First-principles data

(001) facet of monoclinic-phase HfO2, fluorinated to 7.6 bridging F per nm², surface Hf atom (bonded to 4 O and 2 F; 1.1 Å below the surface's top heavy atom; one of 4 alike) by r2SCAN ΔSCF on r2SCAN+rVV10 geometries (remark: its lab check passed, but had no case like this; one of several forms of this termination; the surface is metastable, as it has a lower form; its calibration, in a metal, may not carry over; less sure for a transition metal in a compound) => core-level Hf 4f7/2 binding energy (from the vacuum level, calibrated to one measured line) 22.73 eV